Calculated properties

SiC (P63); DFT (r2SCAN); theoretical density 3.11 g/cm^3; E_hull (compound itself excluded from the hull) 87 meV atom⁻¹; cohesion energy 6.35 eV per atom [experimental value: SiC (moissanite, P63mc): density 3.22 g/cm³ (synthetic); SiC (phase not stated): cohesive energy 1180 kJ/mol]
Rh8In4Ga4H (P4/mmm), spin-paired calculation; DFT (r2SCAN); theoretical density 10.67 g/cm^3; cohesion energy 4.46 eV per atom; DOS(E_F) 0.272 per eV per atom
BaIr2C (P4/mmm); DFT (r2SCAN); theoretical density 10.63 g/cm^3; E_hull (compound itself excluded from the hull) 139 meV atom⁻¹; cohesion energy 6.11 eV per atom; DOS(E_F) 0.42 per eV per atom
Hf2Co3Ni (R-3m); DFT (r2SCAN); theoretical density 12.01 g/cm^3; E_hull (compound itself excluded from the hull) 39 meV atom⁻¹; cohesion energy 5.58 eV per atom; DOS(E_F) 0.70 per eV per atom